Q: What does HSE06 give for Cu on Zn's site next to Na on Zn's site in wurtzite ZnO (P63mc) (in its lowest form at each charge) (remark: not checked against measurements)?
A: The algebraically smallest eigenvalue of Pij, the elastic dipole tensor, in the 0 charge state (positive if the crystal expands) is 3.3 eV, the intermediate eigenvalue of the elastic dipole tensor in charge state 0 (positive for lattice expansion) is 3.4 eV and the P1 in the 0 charge state (elastic dipole principal values ordered P1 ≥ P2 ≥ P3, positive for dilatation of the crystal) is 5.6 eV.

Task: estimate the DD-r²SCAN result for N on O's site next to W on Hf's site in HfZrO4 (Pc) (an ordered alloy, in its lowest form at each charge) (remark: not checked against measurements).
Answer: min eig(Pij), elastic dipole tensor, q = +1, EF − E_VBM = 0 (positive for expansion) -7.8 eV, intermediate principal double-force moment of the defect (elastic dipole, positive = expansive), charge +1, Fermi level at the top of the valence band -5.2 eV and largest principal elastic dipole component, q = +1, Fermi level referenced to and set at the VBM (positive sign for lattice dilation) 0.7 eV